Calculated properties

According to PBEsol on r2SCAN+rVV10 geometries, a ferroelectric Pca2_1 Hf0.5Zr0.5O2(001) film sandwiched between Mo(110) electrodes under short-circuit conditions (8 cation planes, ordered alloy, bcc Mo strained to the film, abrupt single-domain model, polarization relative to cubic fluorite, pointing from bottom to top, one extra H atom between cation planes 5 and 6 from the bottom, one per 79 Å², neutral cell) (remark: not checked against measurements; includes a change in the film far from the defect) has an uncorrected formation energy of the extra H referenced to H2 at 0 K of 1.02 eV.